Simulation summary

Formula  Functional  Remark  Result
interface between Tc3Nb and a-Al2O3  DFT-r2SCAN  a learned potential made the glass  Φm of the separated electrode 4.119 eV; rigid work of separation 2.401 J/m²
interface between crystalline OsRu and a-HfO2, with 4.5 O/nm² at the interface  DFT-r2SCAN  a learned potential made the glass  Φm of the separated electrode 5.872 eV; rigid work of separation 1.814 J/m²
interface between crystalline W3YN4 and a-ZrO2, with 4.5 O/nm² at the interface  DFT-r2SCAN  a learned potential made the glass  Φm of the separated electrode 4.492 eV
interface between largely disordered CdLa and a-ZrO2  DFT-r2SCAN  a learned potential made the glass  Φm of the separated electrode 2.685 eV; rigid work of separation 3.659 J/m²
interface between TaSi3 and a-ZrO2  DFT-r2SCAN  a learned potential made the glass  Φm of the separated electrode 4.654 eV; rigid work of separation 1.892 J/m²
interface between crystalline Ti3Zn and a-ZrO2  DFT-r2SCAN  a learned potential made the glass  Φm of the separated electrode 3.823 eV; rigid work of separation 4.761 J/m²
largely disordered Ti3Pb on amorphous HfO2  DFT-r2SCAN  a learned potential made the glass  Φm of the separated electrode 3.656 eV; rigid work of separation 3.259 J/m²
interface between ReW and a-ZrO2  DFT-r2SCAN  a learned potential made the glass  Φm of the separated electrode 4.428 eV; rigid work of separation 3.272 J/m²
Cd3Rh on amorphous ZrO2  DFT-r2SCAN  a learned potential made the glass  Φm of the separated electrode 3.797 eV; rigid work of separation 0.805 J/m²
interface between crystalline RuTi and a-ZrO2, with 7 O/nm² at the interface  DFT-r2SCAN  a learned potential made the glass  Φm of the separated electrode 4.427 eV; rigid work of separation 3.706 J/m²
interface between crystalline WC and a-HfSiO4  DFT-r2SCAN  a learned potential made the glass  Φm of the separated electrode 4.207 eV; rigid work of separation 1.045 J/m²
interface between crystalline Pt and a-Al2O3, with 4.5 O/nm² at the interface  DFT-r2SCAN  a learned potential made the glass  Φm of the separated electrode 6.374 eV; rigid work of separation 1.501 J/m²